Computed values

Calculations on ordered Mg$_{0.5}$Zn$_{0.5}$Se$_{0.25}$Te$_{0.75}$ (P$\bar{4}$m2) with PBEsol yield a bulk modulus of 45 GPa.

Calculations on Nb2Ge (I4/mmm) with PET-MAD-S 1.6 (machine-learned potential) yield a bulk modulus of 161 GPa.

With r2SCAN, we obtain for Pt16BiAs (C2/m) a bulk modulus of 233 GPa.

Calculations on PtAl$_4$Ge (P4/mmm) with PET-OMat-S (machine-learned potential) yield a bulk modulus of 86 GPa.